We ran r2SCAN with semicore states on an O atom (bonded to 2 Ga and 1 Zn at 1.80 to 1.99 Å) in amorphous InGaZnO$_{4}$ generated with a cooling rate of 3 K/ps (defect-free quenched configuration #4) (remark: such values missed their lab check; a learned potential made the glass) and found that its ¹⁷O quadrupole coupling C_Q (eQV_zz/h) is 5.21 MHz.